First-principles data

With a learned potential, we obtain for amorphous Si24La8.7Ti2.1O65.2 a mass density ρm of 3.335 g/cm^3, a number of atoms per unit volume of 66.40 atoms/nm³ and a mean coordination of the cations of 4.75.

With r2SCAN with HSE06's shift, we obtain for non-crystalline Ta2O5-TiO2 (46 mol% Ta2O5, balance TiO2) (remark: a learned potential made the glass) a calculated Tauc gap energy ET of 4.22 eV and a refractive index at 633 nm of 2.214.

With HSE06, we obtain for amorphous Si17.4Sr17.4Mg9.8O42.7N12.8 (remark: a learned potential made the glass) a calculated band gap including tail states of 3.59 eV.

With r²SCAN, we obtain for amorphous N52Si48 at 2.834 g/cm³ (remark: a learned potential made the glass) a DC dielectric constant of 9.04.

Calculations on amorphous arsenic-selenium (50.5 at.% As and 49.5 at.% Se) with r2SCAN+D3 (remark: a learned potential made the glass) yield a ΔEf of -0.00384 eV/atom.

With r2SCAN with HSE06's shift, we obtain for amorphous germanium-selenium-sulfur (16 at.% Ge, 54 at.% Se and 30 at.% S) (remark: a learned potential made the glass; this method failed a lab check: Tauc gap, between like materials) a calculated Tauc gap energy ET of 2.05 eV.

With a learned potential, we obtain for amorphous arsenic-antimony-selenium (39 at.% As, 6 at.% Sb and 55 at.% Se) a mass density ρm of 4.391 g/cm^3, a number of atoms per unit volume of 33.07 atoms/nm³ and an average coordination number of 2.469.

Calculations on amorphous Ge40Sb22Te38 with r2SCAN with HSE06's shift (remark: a learned potential made the glass) yield a refractive index at 1550 nm of 5.065.